Computed values

Crystal	Space group	Functional	Result
monoclinic Co1 Fe2 Ni5	P2/m	r2SCAN	mean separation ⟨d⟩ between cobalt and its 12 closest neighbors 2.480 angstrom; mean separation ⟨d⟩ between iron and its 12 closest neighbors 2.493 angstrom
Zr3Ir6Fe2Co	C2/m	PBEsol	mean separation ⟨d⟩ between cobalt and its 12 closest neighbors 2.736 angstrom; mean separation ⟨d⟩ between iron and its 12 closest neighbors 2.745 angstrom
orthorhombic Co4 Rh1 Ta3	Cmmm	r2SCAN	mean separation ⟨d⟩ between cobalt and its 12 closest neighbors 2.691 angstrom
monoclinic Co1 Ni5 Ru4	P2/m	PBEsol	mean separation ⟨d⟩ between cobalt and its 12 closest neighbors 2.518 angstrom; mean separation ⟨d⟩ between nickel and its 12 closest neighbors 2.544 angstrom
triclinic Co7 Rh1 Ta4	P1̄	PBEsol	mean separation ⟨d⟩ between cobalt and its 12 closest neighbors 2.619 angstrom